Simulation summary

* ScSbO₃ (R3m): r2SCAN bulk modulus 88 GPa
* RbNbO3 (P2/c): r2SCAN bulk modulus 45 GPa
* Ti2SiO5 (I41/amd): r²SCAN+U bulk modulus 191 GPa
* Sc₆V₂₁C₂₆ (Fm3̄m): r2SCAN bulk modulus 271 GPa